First-principles data

Formula	Case	Functional	Remark	E_B(In 3d) − ⟨E_B(In 3d, defect-free film)⟩ [eV]
amorphous InGaZnO4 of low density (5.24 g/cm³)	In atom (neighbours O at 2.06, 2.07, 2.11 and 2.30 Å; H at 1.79 Å; nearest metal Ga at 3.04 Å; 1.79 Å from the defect) at an O vacancy holding two H (charge +2; as one H on metal and a hydroxyl; the missing O was bonded to 2 In and 2 Zn; nearest metals In at 2.0 Å, In at 2.2 Å, Zn at 2.2 Å, Zn at 2.3 Å and Ga at 3.4 Å)	r2SCAN ΔSCF	not checked against measurements; a learned potential made the glass; without the cell's charged background, about 0.2 eV higher per unit of positive charge	0.35